{"compound": "a-In–Ga–Zn–O with cation ratio In:Ga:Zn = 1:1:4", "system": "Ga atom (neighbours O at 1.81, 1.87 and 1.89 Å; H at 1.53 Å; nearest metal Ga at 3.04 Å; 1.53 Å from the defect) at interstitial H (charge -1; as H on metal; nearest metals Ga at 1.5 Å, In at 2.3 Å, Zn at 2.5 Å, Zn at 2.5 Å and Zn at 3.1 Å)", "method": "DFT (r2SCAN)", "remark": "such values missed their lab check; a learned potential made the glass; usually not the lowest form at this charge; includes a lasting rearrangement of the glass", "⁷¹Ga C_Q [MHz]": -20.5, "EFG tensor asymmetry": 0.24}
{"compound": "wurtzite AlN with In on 8.33% of the cation sites, with the dopants confined to every second basal plane", "system": "stress-free, Al44In4N48 cell", "method": "DFT (PBEsol)", "remark": "not checked against measurements", "cell length a [Å]": 3.146, "c-axis lattice parameter [Å]": 5.050}
{"compound": "amorphous Si3N4, surface groups: 4.3 NH2/nm² + 4.3 NH/nm²", "system": "reaction N-H* + Hf(NMe2)4 → N-Hf(NMe2)3* + HNMe2 (Hf(NMe2)4 = tetrakis(dimethylamido)hafnium) at a full inhibitor layer of dichlorodimethylsilane (bound by SiMe2Cl2 + H* → SiC2H6Cl* + HCl; 2.6 per nm²), 1.16 nm² supercell, gas pressure 10 Pa", "method": "transition-state theory on optB88-vdW//r2SCAN+rVV10", "remark": "not checked against measurements; its edge-sharing tetrahedra may be unusually reactive; one patch of a glass that a learned potential made; the slab has a lower form; with estimated vibrations", "E_a(from adsorbed state, 250 °C) in the Arrhenius rate law [eV]": 1.82, "log10 of the surface reaction rate constant relative to the adsorbed state, k in s⁻¹, T = 250 °C": -8.9, "log10 of the probability of reaction per gas-surface collision at 250 °C": -19.5}
{"compound": "polar orthorhombic (Pca21) ZrO2 with Pb on 6.25% of the cation sites and compensating vacancies on 3.12% of the O sites", "system": "stress-free, one quasi-random Zr30Pb2O62 cell, single domain, axis 1 the long one and 3 along the polarization as counted from fluorite", "method": "DFT (r2SCAN)", "remark": "not checked against measurements", "e33 [C/m²]": -1.25, "e31 [C/m²]": -1.89, "e32 [C/m²]": -2.02, "e15 [C/m²]": -0.30, "e24 [C/m²]": 0.66}
{"compound": "subsurface interstitial O under the Ru/Si-terminated CsCl-type RuSi(110) surface", "system": "1.4 × 10¹⁴ O atoms/cm², most stable position in the 2.15–4.3 Å depth range", "method": "rev-vdW-DF2", "lowest of the three vibrational frequencies of O (host atoms fixed) [cm^-1]": 428, "middle of the three vibrational frequencies of O (host atoms fixed) [cm^-1]": 510, "highest of the three O normal-mode frequencies in a rigid host [cm^-1]": 601}
{"compound": "a-In–Ga–Zn–O with cation ratio In:Ga:Zn = 1:3:2", "system": "In atom (bonded to 5 O at 2.00 to 2.24 Å), defect-free, melt-quenched sample 2", "method": "HSE06 on r2SCAN geometries", "remark": "such values missed their lab check, which had only other elements; a learned potential made the glass", "¹¹⁵In C_Q [MHz]": -276}
{"compound": "the transition state of the gas-phase reaction Al(CH3CH(CH3)O)(CH3)2 + Si(NH2)4 → Al(CH3)2(NH2) + Si(NH2)3(OCH(CH3)2)", "system": "singlet path, step 2 of 2; second reactant: a molecular model of an amino group; surface modeled: silicon nitride", "method": "ωB97X-D3(BJ)", "magnitude of ν_imag [cm^-1]": 52, "Hirshfeld group charge Q of the atoms originating from the first reactant [e]": -0.01}
{"compound": "ZnO (P63mc) with Al on 6.25% of the Zn sites (2.6×10²¹ cm⁻³)", "system": "periodic array of neutral dopants, at the undoped r2SCAN lattice, no spin-orbit coupling", "method": "LAK on r2SCAN geometries", "remark": "not checked against measurements", "free electrons per dopant": 1}
{"compound": "substitutional N at the O site in amorphous InGaZnO4", "system": "O site with d(O–Ga) = 1.81 Å, d(O–Zn) = 2.00 Å, d(O–In) = 2.10 Å in the defect-free cell", "method": "hybrid DFT (HSE06)", "remark": "a learned potential made the glass; not checked against measurements, and a related check on crystals missed; a single hole may be bound too weakly; one site in one model", "effective correlation energy U [eV]": -0.09}
{"compound": "wurtzite ZnO", "space_group": "P63mc", "system": "Cu on Zn's site next to N on O's site, charge 0, spin 1, about C1 symmetry, nucleus: N with 1 Cu at 1.82 Å and 3 Zn at 1.96 to 2.06 Å, part of the defect, 1.82 Å from the atom with the most spin", "method": "hybrid DFT (HSE06)", "¹⁴N HFC principal value A_ii (lowest in magnitude) [MHz]": 0.57, "¹⁴N A-tensor eigenvalue of intermediate magnitude [MHz]": 17.7, "¹⁴N hyperfine A-tensor eigenvalue with the largest absolute value [MHz]": 40.9, "core spin-polarisation contribution to the ¹⁴N Fermi contact term [MHz]": -19.2}
{"compound": "an isolated pair of neutral As and Rh atoms", "system": "lowest electronic state found, classical scattering by the repulsive part of the potential, Rh striking As at rest, by laboratory energy", "method": "scalar-relativistic r2SCAN", "remark": "not checked against measurements", "nuclear stopping cross section at 237 eV [eV Å²]": 505, "nuclear stopping cross section at 712 eV [eV Å²]": 988, "nuclear stopping cross section at 2374 eV [eV Å²]": 1790, "nuclear stopping cross section at 7121 eV [eV Å²]": 2860}
{"compound": "substitutional Br at a top-layer Si site of the Si-terminated IrSi(011) surface", "system": "lattice constants ordered b < a < c, bromine displaced from the site upon relaxation", "method": "rev-vdW-DF2", "remark": "this method missed its lab check on pure metals; reference state: a whole plane shifted sideways, so it may depend on the slab's size", "energy of segregation from the corresponding site 4.5 Å deep to this site (negative if favorable) [eV]": -2.88}